First-principles data

We ran r²SCAN on r²SCAN+rVV10 geometries on a surface Rh atom (bonded to 9 Rh, and to I of the adsorbate; 0.1 Å above the adsorbate-free surface's top heavy atom; one of 3 alike) beside reacted HI (split into I (on Rh) and H (on Rh)) on adsorbate-free Rh(111) (coverage 1.01 per nm²) (remark: other products may be lower) and found that its atoms-in-molecules (AIM) charge on Rh in the ground state is -0.04 e and its Bader charge of Rh with the core hole (hole charge included) is -0.14 e.